Compound	Space group	Case	Method	Remark	Result
quartz (O2Si)	P3221	complex formed by Ge substituting for Si and a K interstitial defect, charge 0, spin 1/2, about C1 symmetry, nucleus: K with 8 O at 2.43 to 2.88 Å, part of the defect, 3.09 Å from the atom with the most spin	PBEsol on HSE06 geometries	this charge is never the stable one; the isotropic part lacks core polarization	isotropic ³⁹K hyperfine coupling a 1.48 MHz; axial ³⁹K hyperfine coupling b (A∥ = a + 2b) 0.10 MHz
fluorinated monoclinic HfO2(-111) surface (18.3 F/nm²)	-	Sn atom (bonded to 4 N) of intact adsorbed Sn(NMe2)4, at a coverage of 0.76/nm²	r2SCAN+rVV10	the surface is metastable, as it has a lower form; a bond of the surface opens	shortest bond length Sn-N 2.01 Å; longest bond length Sn-N 2.14 Å; height above the adsorbate-free surface's top heavy atom 3.2 Å